Within SCAN, Hg2BiCl (space group R3m) is found to have a D(E) averaged from about 0.2 eV below to about 0.2 eV above EF of 0.190 states/eV per atom and a ⟨vF⟩ of 3.371 10⁵ m/s.
Within HSE06@PBE, antifluorite Li2Te (space group Fm-3m) (at 6 GPa) is found to have a calculated band gap of 2.87 eV.